Q: What does PET-MAD-S 1.6 (machine-learned potential) give for Al3 As2 Sb1 (I4̄m2, no. 119)?
A: The shear modulus (Hill average) is 35.22 GPa, the Young's modulus (Hill average) is 88.64 GPa, the elastic constant C11 is 113.1 GPa, the elastic constant C12 is 24.41 GPa, the elastic constant C13 is 45.53 GPa and the elastic constant C33 is 93.23 GPa.

Q: What does PBE+D3 give for stannite copper cadmium tin sulphide (+2.4% biaxial strain in (001), no Poisson relaxation)?
A: The energy relative to the unstrained cell is 11.87 meV/atom and the mean in-plane stress, positive in tension is 3.413 GPa.